{"formula": "Pu2NiSb4", "sg": "P-4m2", "xc": "r2SCAN+rVV10", "magnetic moment per atom [μB per atom]": 0.00}